Computed values

crystal, symmetry, functional, result
Rb₃AlH₆, Fm3̄m, r2SCAN meta-GGA, calculated minimum direct band gap 3.61 eV
Ca₅Al₂Si₂N₈, Pbcn, r2SCAN shifted to the HSE06 gap, "direct absorption onset at α = 1 μm⁻¹ 4.27 eV; calculated absorption onset relative to the band gap 0.26 eV; direct absorption onset at α = 10 μm⁻¹ 4.75 eV; linear absorption coefficient (direct transitions, 589 nm) 0.00 per μm; ideal solar cell efficiency for a 0.5 μm thick absorber with direct absorption only 0.0 %"
BaTaAsO6, P312, HSE06 hybrid DFT, calculated minimum direct band gap 4.11 eV; bandgap calculated with spin–orbit coupling (SOC) 4.09 eV; calculated E_g^dir (with SOC) 4.09 eV
C22H34CoN2O20Zn, P-1, r2SCAN+U+rVV10, bulk modulus B 30 GPa
Pd₃As₂, Ibam, r2SCAN meta-GGA, mean Bader atomic volume of palladium 16.5 Å³; mean Bader atomic volume of arsenic 17.1 Å³
CrFe₂Pt, I4/mmm, r2SCAN meta-GGA, ΔE_f -0.20 eV/atom
Cs₂Y₂NpS₆, C2/m, r2SCAN+rVV10, average net Bader charge per Cs atom 0.82 e; average net Bader charge per Y atom 2.03 e; average net Bader charge per Np atom 2.05 e; average net Bader charge per S atom -1.29 e
Ti₂V₅W₅, P3m1, r2SCAN meta-GGA, 3d-projected electron count per Ti site in the occupied bands 2.9; DOS-weighted average of E − E_F over occupied Ti 3d states -1.65 eV; 3d-projected electron count per V site in the occupied bands 3.9; DOS-weighted average of E − E_F over occupied V 3d states -1.47 eV; 5d-projected electron count per W site in the occupied bands 5.1; DOS-weighted average of E − E_F over occupied W 5d states -2.21 eV
Sc4Pt3Ge, R-3m, r2SCAN meta-GGA, real part of the dielectric constant at a wavelength of 633 nm -2.1; absorptive part ε_2 of the complex permittivity for 633 nm light 8.8
Y₂NiCu, P2₁/m, r2SCAN meta-GGA, volume-specific absorption cross-section σ_abs/V of a small sphere in H₂O (400–700 nm) 21 μm²/μm³; volume-specific absorption cross-section σ_abs/V of a small sphere in H₂O (700–1350 nm) 6.1 μm²/μm³
Ba4BiTe3, Pm-3m, HSE06 hybrid DFT, calculated bandgap energy 0.00 eV
Mg₅Au, P6̄2m, r2SCAN meta-GGA, colour parameter L* 93; a* coordinate in CIELAB color space 0.00; CIE 1976 b* coordinate -1; CIELAB chroma C* 1